formula & system & theory & remark & result \\
\hline
amorphous HfO$_{2}$ with a surface OH density of 6.7 nm⁻² & C atom (bonded to H and 2 C; one of 5 alike) of intact adsorbed aniline, coverage = 0.84/nm2 & HSE06 ΔSCF on r2SCAN+rVV10 geometries & not checked against measurements; one small patch, and a learned potential made the glass & core-level C 1s binding-energy shift (relative to C bonded to H and 2 C in gaseous aniline, 1.39 and 1.40 Å from its heavy neighbours) -0.37 eV \\
0.25 ML O(hcp)/Ru(0001)-(2×2) & C atom (in C8H10O2Ru; bonded to 2 H, C and Ru; one of 2 alike) of the adsorbed product of the step Ru(dmbd)(CO)3 → Ru(dmbd)(CO)2* + CO* (dmbd = 2,3-dimethylbutadiene), coverage = 0.99/nm2 & PBEsol ΔSCF on r2SCAN+rVV10 geometries & not checked against measurements; the product may have lower forms & core-level C 1s binding-energy shift (relative to C bonded to 2 H, C and Ru in gaseous Ru(dmbd)(CO)3, after adding the adsorbate-free surface's work function) -1.06 eV \\
clean Ir(111) surface & C atom (bonded to 3 H and C) of intact adsorbed EtOH, coverage = 0.98/nm2 & PBEsol ΔSCF on r2SCAN+rVV10 geometries & not checked against measurements & core-level C 1s binding-energy shift (relative to C bonded to 3 H and C in gaseous EtOH, after adding the adsorbate-free surface's work function) -0.84 eV \\
0.5 ML O(3-fold hollow)/Mo(110)-(2×1) & C atom (bonded to 2 H, N and C) of intact adsorbed BuNH2, coverage = 0.89/nm2 & PBEsol ΔSCF on r2SCAN+rVV10 geometries & not checked against measurements & core-level C 1s binding-energy shift (relative to C bonded to 2 H, N and C in gaseous BuNH2, after adding the adsorbate-free surface's work function) -0.31 eV \\
(101) surface of α-cristobalite SiO$_{2}$ with a single-silanol density of 4.9 nm⁻² & C atom (in C7H9Ru; bonded to 3 C and Ru) of the adsorbed product of the step O-H* + Ru(EtCp)(dmpd) → O-Ru(EtCp)* + Hdmpd (dmpd = 2,4-dimethylpentadienyl), coverage = 0.61/nm2 & HSE06 ΔSCF on r2SCAN+rVV10 geometries & not checked against measurements; the product may have lower forms & core-level C 1s binding-energy shift (relative to C bonded to 3 C and Ru in gaseous Ru(EtCp)(dmpd), 1.42, 1.43, 1.50 and 2.23 Å from its heavy neighbours) 0.52 eV \\
clean TiN(100) & C atom (bonded to 3 C) of intact adsorbed Pt(MeCp)Me3, coverage = 0.86/nm2 & PBEsol ΔSCF on r2SCAN+rVV10 geometries & not checked against measurements; partly dissociated, with a bond stretched by over 18% & core-level C 1s binding-energy shift (relative to C bonded to 3 C and Pt in gaseous Pt(MeCp)Me3, after adding the adsorbate-free surface's work function) -2.95 eV \\
amorphous Al$_{2}$O$_{3}$ with a surface OH density of 7.2 nm⁻² & C atom (in CH3; bonded to 3 H, and to Al of the surface) of reacted AlMe3 (split into C2H6Al (on O) and CH3 (on Al)), coverage = 0.90/nm2 & r2SCAN ΔSCF on r2SCAN+rVV10 geometries & not checked against measurements; one small patch, and a learned potential made the glass; the surface is metastable, as it has a lower form; other products may be lower & core-level C 1s binding-energy shift (relative to C bonded to 3 H and Al in gaseous AlMe3) -1.82 eV; initial-state part of the C 1s shift (relative to C bonded to 3 H and Al in gaseous AlMe3) -0.87 eV; final-state (screening) part of the C 1s shift (relative to C bonded to 3 H and Al in gaseous AlMe3) -0.95 eV \\
CoSi$_{2}$(111) (bare, Si-Co-Si termination) & C atom (bonded to 3 H and N; one of 8 alike) of intact adsorbed Hf(NMe2)4, coverage = 0.91/nm2 & PBEsol ΔSCF on r2SCAN+rVV10 geometries & not checked against measurements & core-level C 1s binding-energy shift (relative to C bonded to 3 H and N in gaseous Hf(NMe2)4, after adding the adsorbate-free surface's work function) -0.36 eV \\
silicon (Si) & C interstitial neighboring substitutional Al (C$_\text{i}$–Al$_\text{Si}$), charge -1, atom: C with 3 Si at 1.76 to 1.80 Å, part of the defect & r2SCAN ΔSCF & such values missed their lab check; one k-point can split like atoms by about 0.3 eV & core-level C 1s binding-energy shift (relative to C on Si's site at charge 0) -2.88 eV; initial-state part of the C 1s shift (relative to C on Si's site at charge 0) -2.82 eV; final-state (screening) part of the C 1s shift (relative to C on Si's site at charge 0) -0.06 eV \\
Si$_{3}$N$_{4}$ (amorphous, 4.3 NH$_{2}$ + 4.3 NH per nm²) & C atom (bonded to 3 H and C; one of 2 alike) of intact adsorbed AlMe2(OiPr), coverage = 0.86/nm2 & PBEsol ΔSCF on r2SCAN+rVV10 geometries & not checked against measurements; one small patch, and a learned potential made the glass; the surface is metastable, as it has a lower form & core-level C 1s binding-energy shift (relative to C bonded to 3 H and C in gaseous AlMe2(OiPr)) -1.89 eV \\
hydroxylated anatase TiO2(001), with 4.7 terminal OH per nm² & C atom (in C6H15O3Ti; bonded to H, O and 2 C; one of 2 alike) of the adsorbed product of the step O-Ti(OiPr)3* + H2O → O-Ti(OH)(OiPr)2* + iPrOH (earlier: Ti(OiPr)4 binds at O-H and loses OiPr as iPrOH), coverage 0.78 per nm² & r2SCAN ΔSCF on r2SCAN+rVV10 geometries & not checked against measurements; the real surface's full reconstruction is left out; the product may have lower forms & core-level C 1s binding-energy shift (relative to C bonded to H, O and 2 C in gaseous Ti(OiPr)4) -0.35 eV; initial-state part of the C 1s shift (relative to C bonded to H, O and 2 C in gaseous Ti(OiPr)4) 0.72 eV; final-state (screening) part of the C 1s shift (relative to C bonded to H, O and 2 C in gaseous Ti(OiPr)4) -1.07 eV \\
β-gallium(III) oxide & O vacancy defect neighboring a C-for-O substitution (VO–CO), charge 0, on the Ga site with 4 O at 1.84 to 1.87 Å, the O site with 3 Ga at 1.84 to 1.94 Å and the O site with 4 Ga at 1.87 to 2.07 Å, atom: C with 4 Ga at 1.92 to 1.96 Å, part of the defect & HSE06 ΔSCF on r2SCAN geometries & such values missed their lab check & core-level C 1s binding-energy shift (relative to interstitial C at charge +4) -11.08 eV \\
bare NiSi(010), in the setting Pnma, whose b is the shortest axis & C atom (bonded to 3 H and Ga; one of 2 alike) of intact adsorbed GaMe3, coverage 0.89 per nm² & PBEsol ΔSCF on r2SCAN+rVV10 geometries & not checked against measurements; the thin slab distorts; the surface is metastable, as it has a lower form; at best metastable, as a reacted form is lower & core-level C 1s binding-energy shift (relative to C bonded to 3 H and Ga in gaseous GaMe3, after adding the adsorbate-free surface's work function) -1.70 eV \\
clean Rh(111) surface & C atom (in C2H5Zn; bonded to 2 H, C and Zn) of reacted ZnEt2 (split into C2H5Zn (on Rh) and C2H5 (on Rh)), coverage = 1.01/nm2 & r2SCAN ΔSCF on r2SCAN+rVV10 geometries & not checked against measurements; other products may be lower; a charge-transfer final state, so the main line may lie higher & core-level C 1s binding-energy shift (relative to C bonded to 2 H, C and Zn in gaseous ZnEt2, after adding the adsorbate-free surface's work function) -1.33 eV; final-state (screening) part of the C 1s shift (relative to C bonded to 2 H, C and Zn in gaseous ZnEt2, after adding the adsorbate-free surface's work function) -2.19 eV \\
amorphous InGaZnO$_{4}$ with a surface OH density of 6.9 nm⁻² & C atom (bonded to 3 H and N; C-N 1.47 Å; one of 5 alike) of intact adsorbed ZrCp(NMe2)3, coverage = 0.86/nm2 & HSE06 ΔSCF on r2SCAN+rVV10 geometries & not checked against measurements; one small patch, and a learned potential made the glass; the surface is metastable, as it has a lower form; at best metastable, as a reacted form is lower & core-level C 1s binding-energy shift (relative to C bonded to 3 H and N in gaseous ZrCp(NMe2)3) -0.28 eV \\
aluminum nitride (AlN) & N vacancy defect neighboring a C-for-N substitution (VN–CN), charge 0, atom: C with 4 Al at 1.86 to 1.94 Å, part of the defect & PBEsol ΔSCF on r2SCAN geometries & such values missed their lab check & core-level C 1s binding-energy shift (relative to C on N's site at charge -1) 0.75 eV \\
clean Cu(111) surface & C atom (bonded to 3 H and C) of intact adsorbed BuNH2, coverage = 1.14/nm2 & RPBE ΔSCF on r2SCAN+rVV10 geometries & not checked against measurements; the hole is probably overscreened in this small cell & core-level C 1s binding-energy shift (relative to C bonded to 3 H and C in gaseous BuNH2, after adding the adsorbate-free surface's work function) -0.90 eV \\
clean monoclinic ZrO$_{2}$(-111) surface & C atom (in C5HF6O2; bonded to H and 2 C) of reacted hexafluoroacetylacetone (enol) (split into C5HF6O2 (on Zr) and H (on O)), coverage = 0.75/nm2 & HSE06 ΔSCF on r2SCAN+rVV10 geometries & not checked against measurements; other products may be lower & core-level C 1s binding-energy shift (relative to C bonded to H and 2 C in gaseous Hhfac) -1.47 eV \\
clean W(110) surface & C atom (in CH3; bonded to 3 H, and to 3 W of the surface; one of 2 alike) of reacted InMe3 (split into CH3In (on W) and 2 × CH3 (on W)), coverage = 0.88/nm2 & PBEsol ΔSCF on r2SCAN+rVV10 geometries & not checked against measurements; other products may be lower & core-level C 1s binding-energy shift (relative to C bonded to 3 H and In in gaseous InMe3, after adding the adsorbate-free surface's work function) 0.00 eV \\
clean Co(0001) surface & C atom (bonded to 3 H and C) of intact adsorbed MeCHO, coverage = 1.19/nm2 & PBEsol ΔSCF on r2SCAN+rVV10 geometries & not checked against measurements & core-level C 1s binding-energy shift (relative to C bonded to 3 H and C in gaseous MeCHO, after adding the adsorbate-free surface's work function) -1.90 eV \\